Simulation summary

At the MS-B86bl level, Ag3PtSc4 (P4/mmm) shows an average volume per atom of 19.5 Å³/atom. According to r2SCAN+D3(BJ), β-O5V2 (ε_biax = -1% in the (001) plane) (remark: doubtful) has a CBM effective mass of 1.05 m0. According to r2SCAN+rVV10, MnAl2TiO6 (R3) (+0.5% biaxial strain in the (0001) plane) (remark: not the ground state) has a total magnetic moment per atom of 0.50 μB/atom. According to r2SCAN, ordered AlTa0.5Nb0.5O4 (Cm) (ε_biax = -1% in the (100) plane) has a longest center-to-vertex distance in the Nb coordination polyhedron of 2.286 Å and an εzz (z normal to the (100) plane) of 0.915 %. According to r2SCAN, Nb7Ta2 (C2/m) (P = 2 GPa) has a crystallographic density Dx of 10.47 g/cc, an average nearest-neighbor distance of 2.820 Å, a minimum first-shell distance around Nb of 2.807 Å, a longest center-to-vertex distance in the Nb coordination polyhedron of 3.344 Å and a volume change of -1.080 %. At the r2SCAN level, Ag3Co3CuRh (P-4m2) (biaxially strained by -2.25% in the (110) plane, cell otherwise fixed) shows a density of electronic states g(E) within roughly 0.2 eV on either side of the Fermi level of 0.812 states/eV per atom, a spin polarization near the Fermi level of -68.53 % and a largest on-site spin moment of 2.038 μ_B. According to HSE06, Be2Mg3Se2Te3 (R3m) (biaxially strained by +2% in the (0001) plane, cell otherwise fixed) has an average nearest-neighbor distance of 2.528 Å, a minimum first-shell distance around Te of 2.425 Å and a longest center-to-vertex distance in the Te coordination polyhedron of 2.812 Å. At the r2SCAN level, AlB2-type MgB2 (P6/mmm) shows a reflectance at 589 nm of 48.54 %, an optical extinction coefficient at a wavelength of 589 nm of 1.951, a RI at 193 nm of 2.228 and an optical extinction coefficient at a wavelength of 193 nm of 1.333. According to MACE-MPA-0 (machine-learned potential), ordered Sn0.5Ge2.5Pb (Pmm2) has an average volume per atom of 29.0 Å³/atom. According to r2SCANh, Cr2S2ClI (Pmm2) has a computed band-gap energy of 1.35 eV. At the PBEsol level, TiSnPtTe6 (Cm) (remark: doubtful: it relaxed to a cell whose proportions differ from the given one's by over 8%) shows a density of electronic states g(E) within roughly 0.2 eV on either side of the Fermi level of 0.398 states/eV per atom. At the evGW0@PBEsol level, Cu3P (Pm-3m) shows a computed minimum direct band gap of 0.986 eV. At the PBEsol level, PtPdV6Si4 (Pm) (-3% uniaxial strain along [010]) shows a density of electronic states g(E) within roughly 0.4 eV on either side of the Fermi level of 0.789 states/eV per atom, an E(ε) − E(0) of 5.104 meV atom⁻¹ and an applied uniaxial stress (σ > 0 for tension) of -3.529 GPa. According to PBEsol, AgAl6CuNi2 (P3m1) has an average volume per atom of 14.7 Å³/atom. At the LDA level, Ir2Ni2Ge3Si (Pm) (+3% biaxial strain in the (010) plane) shows an average volume per atom of 14.1 Å³/atom. At the PET-OMat-S (machine-learned potential) level, BiSe6Sr2Ti (R-3) shows an average volume per atom of 28.9 Å³/atom. At the PBEsol level, Ge12PbSn3 (P3m1) shows an enthalpy of formation of 0.10 eV atom⁻¹. At the PBEsol level, Au8Li (I4/mmm) shows an average volume per atom of 16.5 Å³/atom. At the r2SCAN level, CrI6KRb2 (P-3m1) shows an enthalpy of formation of -1.40 eV atom⁻¹. At the r2SCAN+D3(BJ) level, 3R-CCl2Lu2 (-1% strain applied along the [1-100] axis) shows an average transverse strain of 0.168 %. According to r2SCAN, PdPtZr10 (C2/m) has an average volume per atom of 21.4 Å³/atom. According to PET-OMat-S (machine-learned potential), AgCo2Cu (P4mm) has a lowest ω_opt(Γ) (< 0 if imaginary) of 95.75 cm^-1. According to WC, FeMn2Pd2Pt (P4mm) (using the Mn2FePtNi2 cell parameters) has a computed band-gap energy of 0.00 eV. According to r2SCAN, BaCF (C2/m) (+4.5% shear deformation between [100] and [010]) has a computed band-gap energy of 3.50 eV.